Calculated properties

When the (120) surface of Sr2Cu3Ge5 [Ibam] is calculated with r²SCAN, the WF is 3.62 eV.

When the (0001) rhombohedral Ta8Ir surface [R-3, rhombohedral] is calculated with r²SCAN, the WF is 3.77 eV.

We ran r²SCAN on the (221) A15 Mo3Ir surface and found that its WF is 4.33 eV.

When the (010) surface of Ru2Ir [Cmcm] is calculated with r2SCAN+rVV10, the WF is 4.90 eV.

We ran r²SCAN on the (201) monoclinic Ti4N3 surface [C2/m, monoclinic] and found that its WF is 3.35 eV.

When the (100) monoclinic Hf2Ni4Cu3 surface [C2/m, monoclinic] (non-spin-polarized) is calculated with r²SCAN, the WF is 4.10 eV.

We ran r²SCAN on the (010) orthorhombic ScHf2Sb surface [Cmcm, orthorhombic] and found that its WF is 2.78 eV.

When the (110) cubic Hf2MoIn surface [Fm-3m, cubic] is calculated with r²SCAN, the WF is 4.46 eV.

We ran r²SCAN on the (21-31) rhombohedral Mg2Co3Si surface [R-3m, rhombohedral] and found that its WF is 3.75 eV.

When the (010) orthorhombic PtGe4 surface [Ccce, orthorhombic] is calculated with r²SCAN, the WF is 4.73 eV.

We ran r²SCAN on the (10-1) monoclinic Sc3SiTe2 surface [C2/m, monoclinic] and found that its WF is 3.66 eV.

When the (13-1) monoclinic Zr2Ni7 surface [C2/m, monoclinic] (non-spin-polarized) is calculated with r²SCAN, the WF is 4.12 eV.

We ran r²SCAN on the (10-1) monoclinic Y3NiPt surface [P21/m, monoclinic] (non-spin-polarized) and found that its WF is 3.33 eV.

We ran r2SCAN+rVV10 on the (310) tetragonal Hf2In surface [I4/mcm, tetragonal] and found that its WF is 3.79 eV.

When the (110) tetragonal FePb2 surface [I4/mcm, tetragonal] is calculated with r²SCAN, the WF is 4.11 eV.

We ran r²SCAN on the (001) orthorhombic Y2Rh2In surface [Immm, orthorhombic] and found that its WF is 2.70 eV.

When the (101) surface of SmNiSi3 [Cmmm] (no spin) is calculated with r²SCAN, the WF is 3.84 eV.

We ran r²SCAN on the (10-10) hexagonal Zr4GaC2 surface [P63/mmc, hexagonal] and found that its WF is 3.18 eV.

We ran r²SCAN on the (001) tetragonal ZrNiBC surface [P4/nmm, tetragonal] (non-spin-polarized) and found that its WF is 4.05 eV.

When the (10-10) surface of Pd6Al [R-3m] is calculated with r2SCAN+rVV10, the WF is 4.96 eV.

When the (11-22) face of hexagonal SrGa2 (strontium digallide) [P6/mmm, hexagonal] is calculated with r²SCAN, the WF is 3.42 eV.

We ran r2SCAN+rVV10 on the (10-11) surface of LaRh3Ge2 [P6/mmm] and found that its WF is 4.27 eV.

We ran r²SCAN on the (0001) rhombohedral Na6PdSi2 surface [R-3m, rhombohedral] and found that its WF is 2.42 eV.

When the (110) surface of B2 ScAl [Pm-3m] is calculated with r²SCAN, the WF is 3.74 eV.